Computed values

Compound	Space group	Case	Theory	avg. surface energy γs [J/m^2]	Azimuthally averaged mean surface stress (tensile > 0) [N/m]
(001) Al4O8Si surface	C2/m	terminated by O over Al and, on the other side, terminated by O over Si	r2SCAN meta-GGA	1.18	1.1
(011) Ga6Hf3Mn2 surface	Pmmn	terminated by 2 Mn over Ga and HfGa and, on the other side, terminated by Ga over Ga and Hf	r2SCAN meta-GGA	1.53	1.8